1. iron antimonate [I4₁md]: PBE formation energy -1.32 eV per atom
2. titanium disulfide(110) [Pca2₁], 12.7 Å thick film: r2SCAN ionization potential 5.70 eV
3. In₅GaN₆(101̄0) [P31m], 15.6 Å thick film: HSE06 ionization potential 5.68 eV
4. rhodium(110), 4.0 Å thick film: PBE density of states within about 0.2 eV of the Fermi level 2.101 states/eV per atom
5. InAlPSb [Pmm2], neutral antimony-on-aluminum antisite defect (Sb_Al), 32-atom simulation cell: PBE mean outward shift of the defect site's first shell of neighbours 0.227 Å, largest shift of a host atom 0.434 Å
6. HfTiN₂ [Pmmn]: r2SCAN density of states within about 0.2 eV of the Fermi level 0.350 states/eV per atom
7. MnP-type NiSi [Pnma], (001) surface, 5.6 Å film: PBEsol work function 4.41 eV [experimental value: NiSi (Pnma): work function = 4.82 eV]
8. lithium cobalt oxide(112̄0) [P6₃mc], 7.1 Å thick film: WC (remark: doubtful: it includes the strain energy of another functional's geometry) surface energy 2.36 J/m²
9. YSc2N3 [P-3m1], (10-10) surface, 11.3 Å film: PW91 (remark: doubtful: it includes the strain energy of another functional's geometry) surface energy 3.12 J/m²
10. ZrTi₂N₃(001) [Immm], 9.3 Å thick film: PBE theoretical band gap 0.00 eV
11. SnGe [Imm2], arsenic on the germanium site (As_Ge) (site 3 of 5), on 1 of 15 sublattice sites: r2SCAN density of states within about 0.4 eV of the Fermi level 0.129 states/eV per atom
12. In2PSb [P3m1], neutral P-on-In antisite (next to 1 P and 3 Sb), 36-atom cell, from the pure elements: PET-OMat-S (machine-learned potential) formation energy 1.15 eV
13. TiPtSe₂Te₂, chlorine on the tellurium site (Cl_Te) (next to 3 Ti) in a sheet, on 1 of 8 sublattice sites: r2SCAN density of states within about 0.4 eV of the Fermi level 0.450 states/eV per atom
14. W₃Ge₂Si₄ [I4/mmm]: r2SCAN+rVV10 density of states within about 0.4 eV of the Fermi level 0.136 states/eV per atom
15. VSSe [P6₃mc], phosphorus on the sulfur site (P_S), on 1 of 8 sublattice sites: MACE-MPA-0 (machine-learned potential) (remark: doubtful: it includes the strain energy of another functional's geometry) substitution energy 1.18 eV
16. SiSe2, sheet: PBE formation energy -0.45 eV per atom
17. rock-salt hafnium carbide(110), 9.8 Å thick film: PBEsol density of states within about 0.2 eV of the Fermi level 0.321 states/eV per atom
18. HfZrGe₂S₂ [P4mm], neutral vacant zirconium site (Va_Zr), pure-element reservoirs, 24-atom supercell: PBEsol (remark: doubtful: it includes the strain energy of another functional's geometry) formation energy 3.82 eV
19. SnSiO₄ [Cmmm], bismuth on the tin site (Bi_Sn), doped at 1 in 4, biaxially strained by +2% in the (001) plane (tetragonal {001}): PBEsol substitution energy 3.26 eV
20. Ti₂HfCN₂(010) [Imm2], 4.3 Å thick film: PBE (remark: doubtful: it includes the strain energy of another functional's geometry) surface energy 1.48 J/m²
21. rutile titanium dioxide, neutral vacant titanium site (Va_Ti), 48-atom simulation cell: PBE theoretical gap between filled and empty levels 0.000 eV
22. CaMg₂CdN₂I₂ [Cmm2]: PET-OMat-S (machine-learned potential) bulk modulus 39 GPa
23. MnNi₂Si, (110)-oriented film, around 8 angstroms thick, outermost manganese swapped out for iron: vdW-DF-C09 net magnetic moment 0.94 μB per atom
24. WMo₃Se₄Te₄ [Pm]: rev-vdW-DF2 lattice constant a 5.916 Å, lattice constant b 3.420 Å, lattice constant c 13.63 Å, β of the conventional cell 90.02 °
25. fcc barium(111), 7.1 Å thick film: MS2 density of states within about 0.2 eV of the Fermi level 2.143 states/eV per atom
26. In₂SeS [Cm], two-dimensional (2D) nanosheet, thickness 1 layer: HSE06@PBE (remark: doubtful) ionization potential 6.04 eV
27. In₃P₂Sb [Imm2]: AM05 (remark: doubtful: the gap is so narrow that the bands may be crossed or inverted) theoretical smallest direct gap 0.093 eV
28. Sb4SeTe5 [Cm], (010) surface, 6.3 Å film: PBE+D3(BJ) (remark: doubtful: it includes the strain energy of another functional's geometry) surface energy 0.67 J/m²
29. GeSi4C [Imm2], (010) surface, 7.3 Å film: r2SCAN work function 4.85 eV
30. TiNbGe4 [F222], Ta substituting for Ti, 25% Ta: AM05 density of states within about 0.4 eV of the Fermi level 0.373 states/eV per atom
31. 3R-YCuO₂: HSE06 theoretical band gap 3.97 eV [experimental value: YCuO2 (phase not stated): optical gap = 3.5 eV]
32. wurtzite cadmium selenide, phosphorus on the selenium site (P_Se), on 1 of 18 sublattice sites: PBEsol theoretical widest gap near the Fermi level 0.462 eV, theoretical gap between filled and empty levels 0.000 eV [experimental value: undoped CdSe (P63mc): band gap = 1.8 eV (295 K)]